First-principles data

crystal & symmetry & system & method & remark & result \\
\hline
reaction Pt(acac)2(g) + 5 H2(g) → Pt(s) + 4 CO(g) + 6 CH4(g) & - & acac: acetylacetonate & CCSD(T) with measured sublimation enthalpies & - & ΔH$_{r}$ at 298 K -3.19 eV \\
monoclinic HfO$_{2}$ & P2$_{1}$/c & substitutional strontium on the hafnium site neighboring a missing oxygen atom, O sublattice position coordinated by 3 Hf atoms, mean separation 2.08 Å, total spin magnetization 1 μB (charge state -1), 0 μB (charge state -2) & HISS + one-dimensional multiphonon theory with HSE06 coupling & other routes probably dominate; such values missed their lab check badly, and real capture can be far faster & σ$_{n}$ (direct multiphonon, 300 K, q = -1) 7.7e-19 cm² \\
O vacancy decorated with NH near the interface of amorphous Al$_{2}$O$_{3}$ on amorphous InGaZnO$_{4}$ & - & 6.4 Å from interface 1 on the amorphous InGaZnO$_{4}$ side & HISS & one site in one model; the defect moves or rebonds away from this site; a lower structure may be missing; the passivant doesn't stay bonded at the defect; includes a wider rearrangement of the stack; an unsure charge correction; its depth differs with its charge; not checked against measurements & defect passivation energy versus isolated N$_{2}$ and H$_{2}$ molecules, negative if exothermic, E$_{F}$ at mid-gap of amorphous InGaZnO$_{4}$ -0.38 eV; passivation reaction energy (negative if exothermic) from NH$_{3}$, releasing H$_{2}$, Fermi level at mid-gap of amorphous InGaZnO$_{4}$ 0.84 eV \\
amorphous In-Ga oxide (In:Ga = 1:5) & - & Ga atom (bonded to 4 O; 3.87 Å from the defect) at interstitial H (charge -1; as H on metal; nearest metals Ga at 1.5 Å, In at 2.3 Å, Ga at 2.3 Å, Ga at 3.5 Å and Ga at 3.5 Å) & DFT-r2SCAN & such values missed their lab check; a learned potential made the glass; usually not the lowest form at this charge; includes a lasting rearrangement of the glass & ⁷¹Ga quadrupole coupling constant (C_Q) -28.3 MHz; electric-field-gradient (EFG) asymmetry η 0.62 \\
IrCl(CO)3 adsorbed on Si-terminated IrSi(011) (axes b < a < c) precovered with 7.6 CH3 per nm² & - & surface cell area 1.57 nm² & rev-vdW-DF2 & an adsorbed state may be short-lived & net adsorbate charge (Bader partitioning of the electron density) -0.04 e; work-function difference between the surface with and without the adsorbate 0.12 eV; highest harmonic vibrational frequency of the adsorbate 2103 cm-1 \\
amorphous In-Ga-Zn oxide (In:Ga:Zn = 4:1:1) & - & O atom (bonded to 3 In; 3.78 Å from the defect) at an O vacancy holding two H (charge +2; as one H on metal and a hydroxyl; the missing O was bonded to 3 In and 1 Zn; nearest metals In at 2.1 Å, In at 2.3 Å, Zn at 2.3 Å, In at 2.6 Å and Ga at 3.3 Å) & DFT-r2SCAN & not checked against measurements; a learned potential made the glass; without the cell's charged background, about 0.2 eV higher per unit of positive charge; with the core hole its sign may differ & O 1s binding energy shift without final-state effects, relative to the O average in the defect-free film -0.57 eV; O 1s BE shift (initial state only, same atom, defective minus pristine) 0.24 eV \\
low-cristobalite SiO$_{2}$(101) (single-silanol coverage: 4.9 nm⁻²) & - & band of the Si-O stretch of OH bonded to Si (mixed with the motion of the slab's own bonds; the higher in wavenumber of 2 such; 2 modes per cell) at the reacting site after the step O-HfCl3* + H2O → O-HfCl2(OH)* + HCl (earlier: HfCl4 binds at O-H and loses Cl as HCl), cell area 1.6 nm² & rev-vdW-DF2 & not checked against measurements; the product may have lower forms & per-cell infrared absorption intensity for light polarized normal to the surface 11 km/mol \\
amorphous GaZnO_x (Ga/Zn = 1/1) & - & O atom (bonded to 1 Ga and 2 Zn at 1.85 to 1.93 Å), defect-free quenched configuration #3 & DFT-r2SCAN & such values missed their lab check; a learned potential made the glass & electric quadrupole coupling constant C_Q of the O-17 nucleus 4.85 MHz; electric-field-gradient (EFG) asymmetry η 0.60 \\
a free-standing (001) film of 2 cation layers cut from monoclinic (P21/c) Hf0.5Zr0.5O2 & - & Hf and Zr in alternate planes, with 2 H2O taken up on each face per 27 Å² cell & r2SCAN+rVV10 & not checked against measurements; sensitive to the arrangement of H & percentage change from bulk in the separation of cation layers 1 and 2 (labelled from the surface whose vacuum level is higher) 1.9 % \\
adatom of phosphorus on the (100)-oriented palladium surface & - & 1.6 phosphorus atoms per square nanometre, energetically most favourable site & RPBE on rescaled rev-vdW-DF2 geometries & the same calculation in rev-vdW-DF2 missed its lab check on pure metals & phosphorus adsorption energy ΔE$_{ads}$ referenced to PH$_{3}$(g) − 3/2 H$_{2}$(g) (negative values are exothermic) -2.47 eV \\
RhSi & Pnma & unsupported (001) film with a thickness of 1.28 nm, made, 16 atomic layers thick, Si surface and Rh subsurface layers on each side, 0.93 Å apart before relaxation & RPBE on rescaled r2SCAN geometries & - & N(E$_{F}$) 0.452 states/(eV atom) \\
Ru interstitial in a-GeSe & - & cell average, taking the minimum-energy configuration from each cell & HSE06 on r2SCAN geometries & not checked against measurements; a learned potential made the glass; a charge between them is left out, as it didn't stay on the guest & transition level (2+/0) above E$_{v}$ 0.41 eV \\
In-Ga-Zn oxide (amorphous, 2:1:3 metal atomic ratio) & - & O atom (bonded to 2 In, 1 Ga and 1 Zn; 2.62 Å from the defect) at interstitial H (charge -1; as a hydroxyl; nearest metals Zn at 2.6 Å, Zn at 2.6 Å, In at 2.6 Å, In at 2.8 Å and In at 2.8 Å) & LAK on r2SCAN geometries & such values missed their lab check; a learned potential made the glass; it may ionize in a larger cell; metals trap two of the electrons, and in HSE06 such forms are almost never as stable as charge +1; includes a lasting rearrangement of the glass & electric quadrupole coupling constant C_Q of the O-17 nucleus -3.31 MHz \\
intermediate in the aqueous cleavage of the Si-C bond of Si(OH)F2-CH3 (a cluster model of a low-k organosilicate) by water (helped by NH3) & - & 3 further explicit waters, etchant at 1 mol/L, associative path; at this point: adduct & B3LYP-D4/C-PCM & - & distance between the central Si and the leaving C 1.871 Å \\
polar o-HfO$_{2}$ co-doped with cation-site Y (6.25%) and anion-site H (3.12%) & - & zero external stress, one Hf$_{30}$Y$_{2}$O$_{62}$H$_{2}$ SQS supercell, one domain, index 1 for the long axis and 3 for the polar axis, pointing along P relative to fluorite & DFT (LDA) & not checked against measurements & piezoelectric coefficient e$_{33}$ -1.42 C/m²; piezoelectric coefficient e$_{31}$ -1.12 C/m²; piezoelectric coefficient e$_{32}$ -1.32 C/m²; piezoelectric coefficient e$_{15}$ -0.12 C/m²; piezoelectric coefficient e$_{24}$ 0.66 C/m² \\
alpha-Al$_{2}$O$_{3}$ & R$\bar{3}$c & substitutional fluorine on the oxygen site neighboring substitutional zinc on the aluminum site, charge +1, spin 1/2, about C1 symmetry, nucleus: Zn with 4 O at 1.88 to 2.17 Å, part of the defect, 2.4 Å from the atom with the most spin & r2SCAN on HSE06 geometries & - & ⁶⁷Zn quadrupolar coupling constant C$_{Q}$ 35.4 MHz; integrated spin magnetization in the atom's Voronoi volume 0.049 electrons \\
atomic I adsorbed on Ni/Si-terminated NiSi(111) precovered with 1.9 Me-amd per nm² & - & 1.54 nm² cell, Me-amd: N,N'-dimethylacetamidinate & rev-vdW-DF2 & this method missed its lab check on clean surfaces; the layer rearranges into a higher form than its reference, and a lower one may exist; the search may have missed a lower arrangement of the layer; the clean surface's cell may differ in width & change in adsorption energy relative to the clean surface (positive = weaker binding) -0.01 eV \\
the reaction Cu(hfac)(cod)* → Cu(cyclo[CH2CH2CHCHCH2CHCHCH])(hfac)* + H* on Al-terminated θ-CuAl2(001) precovered with 3.8 CH3 per nm² & - & 1.83 nm² cell, cod: 1,5-cyclooctadiene, hfac: hexafluoroacetylacetonate & harmonic transition-state theory on r2SCAN+rVV10//rev-vdW-DF2 & the same calculation in rev-vdW-DF2 missed its lab check on clean surfaces' barriers; the surface itself rearranges; a bond is so stretched that an adsorbate may be little more than its pieces; an adsorbed state may be short-lived; it may split as it lands; the search may have missed a lower arrangement of the layer; may be too fast, as any rise to the separated fragments isn't counted & log10 k$_{f}$(200 °C) in s⁻¹ -6.8; log10 k$_{f}$(300 °C) in s⁻¹ -3.3; log10 k$_{f}$(400 °C) in s⁻¹ -0.8 \\
wurtzite AlN & P63mc & C on N's site next to a vacancy of Al, net spin 0 μB at charge 0 and 1 μB at charge -1, in a metastable form at charge 0 & DD-r2SCAN & one charge is never the lowest (negative U); the same atoms are lower as another defect; a lower electronic state was found & mass-weighted displacement ΔQ between charge states 0 and -1 1.01 amu^½ Å; peak atomic displacement for the 0/-1 charge-state pair 0.08 Å \\
Br-terminated Si(100)-(2×1), one Br per dimer atom, after substituting F for 1.7 Br per nm² & - & removal of one surface atom as SiF(g), 1.18 nm² surface cell & HSE06//r2SCAN+rVV10 & not checked against measurements; an upper bound & removal energy of the most easily removed site found, with surface species providing any ligands 6.01 eV \\
antipolar Pbca phase of ZrO$_{2}$ with Ga and V substituted on 3.12% and 3.12% of the cation sites, respectively & - & fully relaxed Zr$_{30}$GaVO$_{64}$ supercell, one special quasi-random structure & HSE06 on r2SCAN+rVV10 geometries & not checked against measurements & theoretical E$_{g}$ (counting any defect levels) 3.20 eV \\
interstitial H in amorphous In-Si oxide (In:Si = 14:1) & - & charge -1, with H bonded to In at 1.92 Å, In at 2.24 Å, and 2.48 Å from the nearest O & DFT-r2SCAN & a learned potential made the glass; this method's wavenumbers just missed their lab check & maximum harmonic vibrational wavenumber of H 1257 cm-1; Bader charge of the hydrogen atom -0.48 e \\
amorphous Ga-Zn oxide (Ga:Zn = 1:2) & - & O atom (neighbours Ga at 1.83 Å (which has 3 O), Ga at 1.88 Å (5 O), Zn at 2.01 Å (4 O); 2.88 Å from the defect) at an O vacancy holding one H (charge 0; as H on metal; the missing O was bonded to 3 Ga; nearest metals Ga at 1.7 Å, Ga at 1.9 Å, Ga at 2.3 Å, Zn at 3.4 Å and Zn at 3.7 Å) & HSE06 on r2SCAN geometries & not checked against measurements; a learned potential made the glass; it may ionize in a larger cell; this form is never the stable one in HSE06 & ¹⁷O isotropic hyperfine coupling constant -96.0 MHz; principal value of A(¹⁷O) with the smallest magnitude -88.0 MHz; principal ¹⁷O hyperfine coupling constant of intermediate magnitude -88.0 MHz; ¹⁷O hyperfine principal value (largest in magnitude) -111 MHz \\
the reaction CH3OH* → CH3* + OH* on Mo(110) precovered with 12.5 CO per nm² & - & 1.12 nm² cell & RPBE//rev-vdW-DF2 & not checked against measurements & ΔE$_{rxn}$ (species adsorbed separately) 0.15 eV \\